Calculated properties

1. amorphous SiO2 surface with an OH density of 4.1 nm⁻², reaction AlH3(NMe3) → AlH3* + NMe3 (AlH3(NMe3) = trihydrido(trimethylamine)aluminium), cell footprint 1.45 nm², gas pressure set to 10 Pa: transition-state theory on optB88-vdW//r²SCAN+rVV10 (remark: r2SCAN+rVV10 missed its lab check on sticking probabilities; one patch of a glass that a learned potential made; the saddle may be that of another motion; the slab has a lower form) log10 k_fwd (k_fwd in s⁻¹, adsorbed reactant) at 250 °C 5.3
2. bare (110) face of tungsten, reaction Hf(NMe2)4 → Hf(NMe2)3* + NMe2* (Hf(NMe2)4 = tetrakis(dimethylamido)hafnium) at a full inhibitor layer of octylphosphonic acid (bound by OctPO3H2 → PC8H18O3* + ½ H2; 5.4 per nm²), cell footprint 1.48 nm², gas pressure set to 10 Pa: transition-state theory on rev-vdW-DF2//r²SCAN+rVV10 (remark: not checked against measurements; a surface atom is drawn up, over an unknown barrier; from a constrained structure, not a true saddle; its electronic state is in doubt; the inhibitors move aside, over an unknown barrier; with estimated vibrations) log10 k_fwd (k_fwd in s⁻¹, adsorbed reactant) at 250 °C -142.7
3. amorphous HfO2 with 6.7 OH per nm², reaction O-H* + Hf(NMe2)4 → O-Hf(NMe2)3* + HNMe2 (Hf(NMe2)4 = tetrakis(dimethylamido)hafnium) at a full inhibitor layer of benzotriazole (bound by benzotriazole + OH* → C6H4N3* + H2O; 4.2 per nm²), 1.19 nm² cell, gas at 10 Pa: transition-state theory on HSE06-D3(BJ)//r²SCAN+rVV10 (remark: not checked against measurements; a higher saddle may lie on the way; a surface atom is drawn up, over an unknown barrier; an unconfirmed saddle; one patch of a glass that a learned potential made; with estimated vibrations) log10 k_fwd (k_fwd in s⁻¹, adsorbed reactant) at 250 °C -23.9
4. bare (111) face of copper, reaction [C5H7N2]* + Ru(tmm)(CO)3 → [C5H7N2]Ru(tmm)(CO)2* + CO (Ru(tmm)(CO)3 = tricarbonyl(trimethylenemethane)ruthenium) at a full inhibitor layer of 1,3-dimethylimidazol-2-ylidene (bound by IMe → C5H7N2* + ½ H2; 3.4 per nm²), less one molecule per cell,, cell footprint 1.48 nm², gas pressure set to 10 Pa: transition-state theory on optB88-vdW//r²SCAN+rVV10 (remark: not checked against measurements; from a constrained structure, not a true saddle; with estimated vibrations) log10 k_fwd (k_fwd in s⁻¹, adsorbed reactant) at 250 °C -19.0
5. bare (111) face of platinum, reaction [C5H4N]* + MoO2Cl2 → Cl* + [C5H4N]MoO2Cl* at a full inhibitor layer of pyridine (bound by pyridine → C5H4N* + ½ H2; 4.2 per nm²), cell footprint 1.67 nm², gas pressure set to 10 Pa: transition-state theory on rev-vdW-DF2//r²SCAN+rVV10 (remark: not checked against measurements; an unconfirmed saddle; the adsorbed precursor is ionized, so this holds only at about one per cell; with estimated vibrations) log10 k_fwd (k_fwd in s⁻¹, adsorbed reactant) at 400 °C -2.2
6. amorphous Al2O3 surface with an OH density of 7.2 nm⁻², reaction O-H* + SiHCl3 → O-SiHCl2* + HCl, cell footprint 1.11 nm², gas pressure set to 10 Pa: transition-state theory on rev-vdW-DF2//r²SCAN+rVV10 (remark: this method missed its lab check on sticking probabilities; a lower path may exist; an adduct forms first, over the path's highest saddle; includes a surface proton's move; one patch of a glass that a learned potential made; other bonds change too; the slab has a lower form) log10 k_fwd (k_fwd in s⁻¹, adsorbed reactant) at 250 °C 11.4
7. a-WO3 surface (4.1 OH nm⁻²) representing the native oxide of tungsten, reaction [C2H3O2]* + MoCl5 → Cl* + [C2H3O2]MoCl4 at a full inhibitor layer of acetic acid (bound by AcOH + OH* → C2H3O2* + H2O; 3.4 per nm²), cell footprint 1.46 nm², gas pressure set to 10 Pa: transition-state theory on HSE06-D3(BJ)//r²SCAN+rVV10 (remark: not checked against measurements; from a constrained structure, not a true saddle; one patch of a glass that a learned potential made; with estimated vibrations) log10 k_fwd (k_fwd in s⁻¹, adsorbed reactant) at 400 °C -2.2
8. amorphous TiO2 with 4.1 OH/nm² after CpRu(CO)2Et reacts as O-H* + RuCpEt(CO)2 → O-Ru(C5H5)(CO)2* + C2H6, reaction Ru(C5H5)(CO)2* + H2 → RuH(CO)2* + CpH, cell footprint 1.46 nm², gas pressure set to 10 Pa: transition-state theory on HSE06-D3(BJ)//r²SCAN+rVV10 (remark: not checked against measurements; its electronic state is in doubt; one patch of a glass that a learned potential made; with estimated vibrations) log10 k_fwd (k_fwd in s⁻¹, adsorbed reactant) at 250 °C -10.4